Calculated properties

| formula | space group | method | formation energy [eV per atom] |
|---|---|---|---|
| InNbO4 | Cmmm, #65 | DFT-PBE | -2.2 |